aqueous species Zr(C$_{2}$H$_{4}$NO$_{2}$)$_{2}$(OH)$_{3}$⁻, pentagonal bipyramidal, singlet, ligand bound by 2 amine N and 2 carboxyl O; ligand, in any protonation state: glycinate | ωB97M-V/SMD//B3LYP-D4 with no outer waters | IAO charge on Zr 1.64 e | mean intrinsic atomic orbital charge per glycinate ligand -0.52 e | mean IAO partial charge on the OH ligands -0.53 e | IAO charge on the most positive H 0.384 e